First-principles data

scandium trialuminide in Pm-3m, No. 221, unsupported (110) film with a thickness of 3.03 nm, made, 21 atomic layers, Al-terminated on both sides, T = 300 K, transport along [1-10] by RPBE on rescaled r²SCAN geometries (remark: not checked against measurements) → ballistic conductance per width (Fermi level shifted by -0.2 eV) 16.8 G₀/nm, ballistic conductance per width (Fermi level shifted by -0.1 eV) 17.7 G₀/nm, ballistic conductance per width (Fermi level shifted by +0.1 eV) 17.9 G₀/nm, ballistic conductance per width (Fermi level shifted by +0.2 eV) 16.1 G₀/nm
a rearranged form of hydroxylated hexagonal La2O3(0001), with OH, after replacing 7.5 OH per nm² by Br, 1.20 nm² cell by r²SCAN+rVV10 (remark: a rebuilt layer, which a real surface needn't reach; from a provisional projection) → mean ICOHP of the intact back bonds to O before the modification (lifted surface La bonded to 3 Br of the added atoms) -2.95 eV, mean ICOHP of the intact back bonds to O after the modification (lifted surface La bonded to 3 Br of the added atoms) -4.02 eV
single interstitial Mo atom in a-SiO2, ground-state site in each structural model, averaged over models by DD-PBE0 on r²SCAN geometries (remark: not checked against measurements; a learned potential made the glass) → transition level above valence band (+3/+2) 2.44 eV
gaseous TiF(NH3)⁻, triplet, anion of: amminefluorotitanium by ωB97M-V//ωB97X-D3(BJ) (remark: the singlet is spin-contaminated, so the true gap is probably about twice this) → electronic energy of the singlet relative to the triplet 0.42 eV
an extra Cu atom in amorphous SiOₓ with x = 1.75, charge 0, mean over cells' lowest sites by DD-PBE0 on r²SCAN geometries (remark: not checked against measurements; the glass is a bond-switching model) → solution energy (against a free Cu atom) 0.08 eV
amorphous SiO2 surface bearing 4.1 OH groups per nm², reaction O-H* + O-AlEt2* → (O)2AlEt* + C2H6 (later ligand exchange; following O-H* + AlEt3 → O-AlEt2* + C2H6; the grafted Al is bonded to one O and one OH of the surface), 1.45 nm² surface cell by rev-vdW-DF2//r²SCAN+rVV10 (remark: r2SCAN+rVV10 missed its lab check on barriers; a higher saddle may lie on the way; one patch of a glass that a learned potential made) → activation barrier 0.49 eV, reverse barrier (from the adsorbed products) 1.64 eV
gaseous TeI3, name: tellurium triiodide by ωB97M-V//ωB97X-D3(BJ) (remark: not checked against measurements) → vertical ionization energy 8.02 eV, adiabatic ionization energy 7.27 eV, adiabatic electron affinity 3.82 eV
amorphous In-Ga-Zn oxide (In:Ga:Zn = 4:1:1), O atom (of those within 4 Å) whose 1s level changes most at an O vacancy holding two H (charge 0) by HSE06 ΔSCF on r²SCAN geometries (remark: not checked against measurements; a learned potential made the glass; some sites include a lasting rearrangement of the glass) → core-level O 1s binding-energy shift (relative to its element's mean in the defect-free film, mean over 4 sites) 0.19 eV, core-level O 1s binding-energy shift (relative to its element's mean in the defect-free film, lowest of 4 sites) -0.21 eV, core-level O 1s binding-energy shift (relative to its element's mean in the defect-free film, highest of 4 sites) 0.78 eV, scatter (1σ) of the core-level O 1s binding-energy shift (over 4 sites) 0.43 eV
loss of a C atom from CH3C* to the Ru(10-15) surface, leaving CH3* + C* by rev-vdW-DF2 (remark: this method missed its lab check) → activation barrier from the adsorbed reactant 1.09 eV
gaseous Me2S2, name: dimethyl disulfide by ωB97M-V without VV10//ωB97X-D3(BJ) → dipole moment 1.98 D
IGZO in P2/m, No. 10, Mn replacing Ga (Mn_Ga), Ga and Zn ordered in rows, charge +1, spin 3/2, about Cs symmetry, nucleus: In with 6 O at 2.15 to 2.33 Å, 3.65 Å from the atom with the most spin by r²SCAN on HSE06 geometries → quadrupole coupling eQVzz/h of ¹¹⁵In 231 MHz, net spin on the atom (in its Voronoi cell) 0.003 electrons
a-Al2O3 with an OH site density of 7.2 sites/nm², reaction [C2H5O]* + MoCl5 → Cl* + [C2H5O]MoCl4 at a full inhibitor layer of ethanol (bound by EtOH + OH* → C2H5O* + H2O; 5.4 per nm²), 1.11 nm² periodic slab, gas held at 10 Pa by transition-state theory on optB88-vdW//r²SCAN+rVV10 (remark: not checked against measurements; from a constrained structure, not a true saddle; in the adsorbed product the ligand only bridges to the surface; one patch of a glass that a learned potential made; the slab has a lower form; with estimated vibrations) → log10 of the reverse rate constant in s⁻¹ (400 °C) 3.4
aqueous-phase ligand exchange equilibrium [Ga(H2O)6]³⁺ + C2H3N ⇄ [Ga(C2H3N)(H2O)5]³⁺ + H2O, ligand, in any protonation state: acetonitrile by ωB97M-V/SMD//B3LYP-D4 with 12 explicit outer waters (remark: this method missed its lab check; the method's mean absolute error on like measurements is 1.8 log units; a structure keeps a stray imaginary mode) → log10 of the binding constant at 25 °C -2.4, standard Gibbs energy of reaction at 25 °C 13.7 kJ/mol
NF3 adsorbed on hydroxylated monoclinic HfO2(-111) with 2.3 × 10¹⁴ terminal and 2.3 × 10¹⁴ bridging OH per cm², molecularly adsorbed at 0.76 per nm² by rev-vdW-DF2//r²SCAN+rVV10 (remark: not checked against measurements; at best metastable, as a reacted form is lower in r2SCAN+rVV10) → adsorption energy (negative if bound) -0.32 eV
gas-phase reaction SiH2Me2 → SiHMe + CH4 by r²SCAN-D4//PBE0-D3(BJ) → reaction enthalpy at 298 K 237.7 kJ/mol
an isolated pair of neutral Mg and Sn atoms, lowest electronic state found, relative to the separate atoms by scalar-relativistic r²SCAN (remark: not checked against measurements) → interaction energy (0.2 Å apart) 10710.6 eV, interaction energy (0.25 Å apart) 6592.1 eV, interaction energy (0.3 Å apart) 4369.4 eV, interaction energy (0.35 Å apart) 3047.9 eV, interaction energy (0.4 Å apart) 2165.0 eV, interaction energy (0.45 Å apart) 1557.3 eV
HfO2 in the tetragonal P42/nmc structure with Y replacing 6.25% of the cations, charge-balanced by vacancies on 1.56% of the O sites, epitaxially strained to the (001) plane of the polar phase at +2% biaxial strain, in its own lowest-energy orientation, single Hf30Y2O63 SQS by DFT (LDA) (remark: not checked against measurements; the tetragonal cell is distorted, and is tetragonal only on average) → mean optical permittivity 4.96
gas-phase dissociative ionization e⁻ + MoCp2(OH) → MoCp2⁺ + OH + 2 e⁻ by B2GP-PLYP-D3(BJ)//ωB97X-D3(BJ) (remark: not checked against measurements) → thermochemical threshold energy at 0 K 9.13 eV
HZO in Pc, No. 7, interstitial C diffusion, an ordered alloy, path: the lowest for long-range travel along one line, charge -2 by DFT-r2SCAN (remark: a rival form or path lies close; not checked against measurements) → lowest principal value of the saddle's elastic dipole less the ground state's orientation average (positive if it expands the crystal) -12.5 eV, middle principal value of the saddle's elastic dipole less the ground state's orientation average (positive if it expands the crystal) -5.0 eV, highest principal value of the saddle's elastic dipole less the ground state's orientation average (positive if it expands the crystal) 7.1 eV
amorphous In-Al-Zn oxide (In:Al:Zn = 1:1:1) by DFT-HSE06 (remark: a learned potential made the glass; not checked against measurements) → mean electron effective mass 0.328 m_e
AsH3 on 1 ML H-capped Si(111) (one H atop each top Si), molecularly adsorbed at 0.87 per nm² by r²SCAN+rVV10 → shortest nonbonded distance from adsorbate As to surface H 2.97 Å, largest change in As-H bond length on adsorption 0.002 Å
pentatungsten trisilicide in I4/mcm, No. 140, Cl interstitial (Cl_i) by RPBE (remark: not checked against measurements; a host atom left its site as it relaxed) → formation energy relative to that of Cl's most stable site (extreme W-rich limit, where a native defect costs no energy) 3.20 eV, formation energy relative to that of Cl's most stable site (extreme Si-rich limit, where a native defect costs no energy) 3.68 eV, formation energy relative to that of Cl's most stable site (chemical potentials midway between their two extremes) 3.41 eV
the reaction HCl* → Cl* + H* on Si-terminated ZrSi2(021) (axes c < a < b) by RPBE//rev-vdW-DF2 (remark: the saddle is mainly another motion than the bond's breaking; the reactant is unbound in this method, so this means little; the top lies below the separated reactants or products) → activation barrier from the adsorbed reactant -0.03 eV
amorphous In2O3, metal with a share of the trapped electrons at an O vacancy (charge 0) by DFT-r2SCAN (remark: such values missed their lab check, which had only other elements; a learned potential made the glass; most sites may ionize in a larger cell; some sites aren't minima in HSE06; some sites include a lasting rearrangement of the glass) → size of the quadrupole coupling C_Q of ¹¹⁵In (mean over the 6 sites where it's bonded to 5 O) 196 MHz